At the PW91 level, a (010)-oriented Cu2 Ni1 surface (Immm) (8.8 Å film) (remark: doubtful: it includes the strain energy of another functional's geometry) shows a surface energy per unit area of 1.74 J m-2.
At the r2SCAN level, a (110)-oriented zinc-blende InP surface (F-43m) (6.2 Å film) (remark: doubtful: it includes the strain energy of another functional's geometry) shows a surface energy per unit area of 0.77 J m-2. When it is measured, the surface energy is 0.86 J/m² (single crystal, (110) face, indentation bend fracture).
According to r2SCAN, a (001)-oriented O3 Pd1 Sr2 surface (Immm) (6.4 Å film) has a surface energy per unit area of 0.74 J m-2.
At the PBEsol level, a (010)-oriented Hg1 P4 surface (P2₁/c) (13.0 Å film) shows a surface energy per unit area of 0.65 J m-2.
According to PBE, the (10-10) surface of HfTa2C3 (P-3m1) (5.5 Å film) (remark: doubtful: it includes the strain energy of another functional's geometry) has a surface energy per unit area of 3.87 J m-2.
According to PBE+U, the (11-20) surface of Be3ZnS2Se2 (R3m) (5.4 Å film) (remark: doubtful: it includes the strain energy of another functional's geometry) has a surface energy per unit area of 0.38 J m-2.
According to vdW-DF2, a (001)-oriented rock-salt ScN surface (Fm-3m) (11.2 Å film) (remark: doubtful: it includes the strain energy of another functional's geometry) has a surface energy per unit area of 1.14 J m-2.
At the PET-OMat-S (machine-learned potential) level, a (100)-oriented Nb1 O4 Ti1 surface (I-4m2) (7.9 Å film) shows a surface energy per unit area of 0.61 J m-2.
At the SevenNet-0 (machine-learned potential) level, the (100) surface of HfSi4C5 (I-4) (3.5 Å film) shows a surface energy per unit area of 2.19 J m-2.
At the vdW-DF-cx level, the (001) surface of Ir2Pd3 (Immm) (6.8 Å film) (remark: doubtful: it includes the strain energy of another functional's geometry) shows a surface energy per unit area of 2.39 J m-2.
At the PBEsol level, a (001)-oriented Ge1 O4 Si1 surface (P2₁/c) (9.4 Å film) (remark: doubtful: it includes the strain energy of another functional's geometry) shows a surface energy per unit area of 1.76 J m-2.
According to PET-MAD-S 1.6 (machine-learned potential), a (11-20)-oriented Hg1 Se1 Te1 Zn1 surface (R3m) (8.6 Å film) has a surface energy per unit area of 0.27 J m-2.
According to LDA, a (110)-oriented zinc-blende CuCl surface (F-43m) (5.8 Å film) (remark: doubtful: it includes the strain energy of another functional's geometry) has a surface energy per unit area of 0.13 J m-2.
At the PET-OMat-S (machine-learned potential) level, a (110)-oriented Fe3 Ni2 surface (I4/mmm) (5.3 Å film) shows a surface energy per unit area of 2.48 J m-2.
At the LDA level, a (100)-oriented monoclinic InGaO₃ surface (C2/m) (19.1 Å film) (remark: doubtful: it includes the strain energy of another functional's geometry) shows a surface energy per unit area of 0.73 J m-2.
According to LDA, the (010) surface of Ba3Cd2Sb4 (C2/m) (4.9 Å film) (remark: doubtful: it includes the strain energy of another functional's geometry) has a surface energy per unit area of 0.67 J m-2.